DFT results

Formula; Functional; Remark; Result
a single Ru adatom on Cu(100) under 3% of biaxial tension; transition-state theory on RPBE with r²SCAN+rVV10's prefactor; "not checked against measurements; the adatom is metastable, as it's lower once it enters or rearranges the surface; the prefactor is assumed, and may be tenfold off"; "exchange rate per path with a surface atom at 25 °C 2.7e+06 s⁻¹; exchange rate per path with a surface atom at 100 °C 4.6e+07 s⁻¹; exchange rate per path with a surface atom at 250 °C 1.2e+09 s⁻¹; exchange rate per path with a surface atom at 400 °C 7.1e+09 s⁻¹"
single Cu adatom on a pseudomorphic Cu monolayer on W(110); transition-state theory on RPBE with r²SCAN+rVV10's prefactor; "not checked against measurements; the added element's arrangement is assumed; the prefactor is assumed, and may be tenfold off"; "exchange rate per path with a surface atom at 25 °C 2.3e+07 s⁻¹; exchange rate per path with a surface atom at 100 °C 2.3e+08 s⁻¹; exchange rate per path with a surface atom at 250 °C 3.1e+09 s⁻¹; exchange rate per path with a surface atom at 400 °C 1.3e+10 s⁻¹"
lone Ru adatom on the Au-alloyed Mo(110) surface, with Au in 25% of top-layer sites; transition-state theory on r²SCAN+rVV10; "not checked against measurements; the added element's arrangement is assumed; the prefactor is assumed, and may be tenfold off"; "exchange rate per path with a surface atom at 25 °C 0.064 s⁻¹; exchange rate per path with a surface atom at 100 °C 33 s⁻¹; exchange rate per path with a surface atom at 250 °C 41000 s⁻¹; exchange rate per path with a surface atom at 400 °C 2.1e+06 s⁻¹"
a single Al adatom on Al(100); transition-state theory on PBEsol with r²SCAN+rVV10's prefactor; "the same calculation in r2SCAN+rVV10 missed its lab check on barriers; the prefactor is assumed, and may be tenfold off"; "exchange rate per path with a surface atom at 25 °C 1.2e+10 s⁻¹; exchange rate per path with a surface atom at 100 °C 4.5e+10 s⁻¹; exchange rate per path with a surface atom at 250 °C 2e+11 s⁻¹"